Calculated properties

Crystal	Symmetry	Case	Functional	Result
AuCu3-type NpGa3	-	-	r2SCAN	absorption cross section per unit volume of a small sphere in water from 400 to 700 nm 12 μm²/μm³; absorption cross section per unit volume of a small sphere in water from 700 to 1350 nm 3.9 μm²/μm³
BaAgSbSe3	P21/m	-	r2SCAN+rVV10	linear pressure coefficient of Eg 26.1 meV/GPa; calculated band gap volume deformation potential -0.91 eV; B 34.7 GPa
Cu2MnAlSe4	I-4	-	r2SCAN	bulk modulus 66 GPa
C10H6CdN10O6	C2/c	-	r2SCAN+rVV10	electron occupation of the 4d subshell per cadmium atom 10; occupied Cd 4d band center relative to the valence band maximum -6.49 eV; electron occupation of the 2p subshell per carbon atom 2.5; occupied C 2p band center relative to the valence band maximum -5.79 eV; electron occupation of the 2p subshell per oxygen atom 4.5; occupied O 2p band center relative to the valence band maximum -3.18 eV
Au4GaSnSb2	I4/mmm	119Sn Mössbauer spectrum	r2SCAN	Sn Mössbauer shift δ (w.r.t. CaSnO3 or SnO2) 2.39 mm/s; electric quadrupole splitting at the tin nucleus -1.30 mm/s; Vzz(Sn) 15.7 ×10²¹ V/m²; (Vxx − Vyy)/Vzz at the Sn site 0.00
ThPo2I2	C2/m	-	r2SCAN+rVV10	abs(CQ) for I 260 MHz; position of the highest-frequency peak in the iodine NQR spectrum 69.4 MHz
Ag14InAl	Amm2	-	r2SCAN	D(EF) 0.27 per eV per atom
Sc3Zr5	Cmmm	-	r2SCAN	reflectance at 450 nm 50 %; reflectance at 550 nm 52 %; reflectance at 633 nm 58 %; reflectance at 650 nm 59 %
NaNiMnTe3	P2_1/m	-	r2SCAN	electron occupation of the 3d subshell per nickel atom 8.8; centre of gravity of the occupied Ni 3d states with respect to the Fermi energy -2.04 eV; electron occupation of the 3d subshell per manganese atom 5.5; centre of gravity of the occupied Mn 3d states with respect to the Fermi energy -3.41 eV; electron occupation of the 5s subshell per tellurium atom 1.9; centre of gravity of the occupied Te 5s states with respect to the Fermi energy -11.27 eV
ScSnTaO6	P4_2nm	-	r2SCAN	calculated direct gap Eg^dir 3.12 eV; calculated E_gap with SO coupling 3.12 eV
SrAgPuS3	Cmcm	-	r2SCAN	occupied S 3p band center relative to the valence band maximum -3.11 eV
Rb2FePu3O12	C2/m	-	r2SCAN shifted to the HSE06 gap	n∞ 2.30; ε∞ 5.30; real part of the complex refractive index at 589 nm 2.73; long-wavelength refractive-index anisotropy 0.149; Δn at 589 nm 0.544; photon energy hν at the 1 per micron onset of direct absorption 2.16 eV